Calculations on the reaction O-H* + InMe2(dmp) → O-InMe(dmp)* + CH4 (first ligand exchange; dmp = 3-dimethylaminopropyl) on (101) face of α-cristobalite (SiO2) bearing 4.9 single silanols (≡Si–OH) per square nanometre (lateral cell size 1.63 nm²) with r2SCAN+rVV10 yield an energy of the slab's highest occupied state with respect to vacuum prior to reaction of -8.31 eV, a vacuum-aligned lowest empty level of the slab before the surface reaction of -1.60 eV and a change in outward dipole moment per cell from the initial surface to the transition state of 0.82 e Å. With r2SCAN+rVV10, we obtain for the reaction N-H* + Si3H8 → N-SiH2(SiH3)* + SiH4 (first ligand exchange) on β-Si3N4(0001) functionalized with 6.0 NH2 and 6.0 NH per square nanometer (lateral cell size 1.50 nm²) an energy of the slab's highest occupied state with respect to vacuum prior to reaction of -4.24 eV, a vacuum-aligned lowest empty level of the slab before the surface reaction of -0.54 eV, a slab HOMO energy vs. vacuum after reaction (any gas-phase product removed) of -4.64 eV and an energy of the slab's lowest unoccupied state relative to the vacuum level after reaction and removal of any gas-phase product of -0.73 eV. Calculations on the etch step (*Ge)2(*GeF)SiF + F2(g) → (*Ge)(*GeF)SiF2 + *GeF (F2 breaking the Si-Ge back bond; Ge in place of three of the site's Si neighbours) on silicon (100) surface in the 2×1 reconstruction with one fluorine atom at each end of every dimer (1.18 nm² slab model) with r2SCAN+rVV10 (remark: its k-points omit Γ, so the gap may be too wide) yield an energy of the highest occupied state of the initial slab, referenced to vacuum of -6.84 eV, a LUMO level of the slab before the etch step (E_vac = 0) of -5.39 eV, a highest occupied energy level of the slab relative to vacuum after the reaction step and removal of any gaseous product of -7.05 eV and a slab LUMO energy vs. vacuum after reaction, with any gas-phase product removed of -5.43 eV.